Calculated properties

## Hf4Ir4BiSb3 (P-43m)
PBEsol results
formation energy: -0.82 eV per atom

## K3RbAu2Sb2 (Pm)
PBEsol results
formation energy: -0.47 eV per atom

## WV (Pm-3m)
r2SCAN+rVV10 results
formation energy: -0.08 eV per atom

## CaCoCu2O4 (P4/mmm)
r2SCAN results
remark: doubtful
formation energy: -1.37 eV per atom